Simulation summary

optB88-vdW//r²SCAN+rVV10 predicts that the reaction [C6H6N]* + GaMe3 → Me* + [C6H6N]GaMe2 (GaMe3 = trimethylgallium) at a full inhibitor layer of aniline (bound by aniline + OH* → C6H6N* + H2O; 4.2 per nm²), less one molecule per cell, on amorphous HfO₂ with 6.7 OH/nm² (1.19 nm² supercell) (remark: not checked against measurements; one patch of a glass that a learned potential made) has a reaction energy (from the separated reactants to the separated products) of 1.04 eV.